Simulation summary

Compound & Space group & Case & Theory & Remark & Result & expt. \\
\hline
Cs₂AuAs & Cmcm & V_Au⁰, 32-atom supercell, referenced to the pure elements & GGA-PBEsol & - & E_form 1.53 eV & - \\
cadmium diarsenide & P2₁/c & - & LDA & - & calculated Eg 0.00 eV & CdAs2 (I4122): band gap = 1.0 eV (298 K) \\
CaMg₂PAs & P3m1 & Asᵢ⁰, cell size N_atoms = 30 & r²SCAN & - & greatest distance moved by any host atom 0.679 angstrom & - \\
Mg₆CuGaO₈ & P4/mmm & Cu_Mg⁰ (site 1 of 3), 32-atom supercell, referenced to the pure elements & LDA & doubtful: it includes the strain energy of another functional's geometry & E_form 4.39 eV & - \\
PdRuF₆ & R3̄ & (101̄0) surface plane, film thickness 4.3 Å & r²SCAN & - & electron work function 7.41 eV & - \\
Ca2ScOsO6 & P21/c & (010) surface, 5.6 Å film & r²SCAN & not the ground state & γ_surf 1.54 J m-2 & - \\
YNb₂B₆ & P6/mmm & (101̄0) surface plane, film thickness 9.4 Å & HISS & - & density of states within about 0.2 eV of the Fermi energy 0.251 states/eV per atom & - \\
MoNi₂Si₃ & Pmc2₁ & Fe_Mo, 1 of 4 replaced & vdW-DF2 & - & substitution energy E_sub 0.64 eV & - \\
MnCu2Ge & Cmcm & - & GGA-PBEsol & - & average volume per atom 12.4 Å³ per atom & - \\
TiSnPt₂Se₈ & P3m1 & - & rVV10 & - & density of states within about 0.4 eV of the Fermi energy 0.305 states/eV per atom & - \\
aluminium thiophosphate & C2/m & Pᵢ⁰, cell size N_atoms = 48 & PBEsol+D3(BJ) & doubtful: the result may have an error that comes from the set-up or the analysis & maximum local spin moment 0.197 μB & - \\
Sc₃RuAg₂ & - & (110) thin film, about 9 Å thick, orientation given in the ordered crystal's axes, with copper in place of the outermost silver & r²SCAN & - & density of states within about 0.2 eV of the Fermi energy 0.795 states/eV per atom & - \\